With vdW-DF3-opt1, we obtain for V6CrGe (P-3) an electronic density of states near the Fermi level (within about 0.4 eV) of 1.072 states/eV per atom.

With hybrid DFT (HSE06), we obtain for Ni2Si (Pnma) (+2% uniaxial strain along [010]) an electronic density of states near the Fermi level (within about 0.4 eV) of 0.270 states/eV per atom.

With BEEF-vdW, we obtain for U2Co3Si (P63/mmc) (+3.6% biaxial strain in the (0001) plane, other dimensions held) an electronic density of states near the Fermi level (within about 0.4 eV) of 1.504 states/eV per atom, a spin polarization ratio near the Fermi energy of 31.38 % and a largest on-site spin moment of 1.281 μB.

Calculations on Ru₂NiCuAl₂ (P4mm) (at p = 20 GPa) with DFT (r2SCAN) yield an electronic density of states near the Fermi level (within about 0.4 eV) of 0.747 states/eV per atom.

Calculations on RhNiCu2Al4 (Imm2) with SOGGA yield an electronic density of states near the Fermi level (within about 0.4 eV) of 0.318 states/eV per atom.

Calculations on Mn₃Co₄Ga (I4/mmm) with DFT (PBEsol) yield an electronic density of states near the Fermi level (within about 0.4 eV) of 0.728 states/eV per atom, a spin polarization ratio near the Fermi energy of 64.00 %, a largest on-site spin moment of 2.691 μB and an energy relative to the P4/mmm ordering of 13.65 meV atom⁻¹.

Calculations on Mo₃InO₉ (P6mm) (uniaxial strain ∥ [0001]: +3.6%, transverse dimensions constant) with DFT (PBEsol) yield an electronic density of states near the Fermi level (within about 0.4 eV) of 0.307 states/eV per atom, a spin polarization ratio near the Fermi energy of 15.96 %, a largest on-site spin moment of 0.222 μB, a strain energy per atom of 3.922 meV atom⁻¹ and an applied uniaxial stress (σ > 0 for tension) of 2.593 GPa.

Calculations on Ru13Sn3 (Pm-3m) with DFT (PBEsol) yield an electronic density of states near the Fermi level (within about 0.4 eV) of 1.537 states/eV per atom, a spin polarization ratio near the Fermi energy of -2.91 % and a largest on-site spin moment of 1.359 μB.